DFT results

Ag<sub>2</sub>CrO<sub>5</sub>Sn (space group P1, no. 1) by PBE+U → V/N 15 Å3/atom